{"formula": "B0.55Ge0.23P0.22Ox glass", "xc": "r²SCAN with HSE06's shift", "remark": "a learned potential made the glass", "calculated Tauc gap [eV]": 5.936, "refractive index at a wavelength of 633 nm": 1.531}
{"formula": "a-Al0.6Si0.26K0.14O1.49", "xc": "r²SCAN with HSE06's shift", "remark": "a learned potential made the glass", "calculated Tauc gap [eV]": 5.730, "refractive index at a wavelength of 633 nm": 1.553}